First-principles data

DFT-r2SCAN gives orthorhombic SnPdAg (#26) (in the AgInSn lattice) an average nearest-neighbor distance of 2.773 Å and a mean distance between the palladium site and the 7 closest atoms of 2.864 Å.
DFT-HSE06 predicts that Sr2GeS4 (P21/m) has a volume of 25.5 Å3/atom.
PET-OMAD-S+D3(BJ) (machine-learned potential) predicts that cinnabar (mercuric sulfide) (#154) ((0001) biaxial strain, ε = +1%) has a total energy per atom referenced to zero strain of 0.626 meV atom⁻¹ and a mean in-plane stress σ∥ (positive = tensile) of 0.459 GPa.
DFT-r2SCAN gives tetragonal GaCo2Sc3 (#123) (-3.6% [001] uniaxial strain) a volume of 16.5 Å3/atom.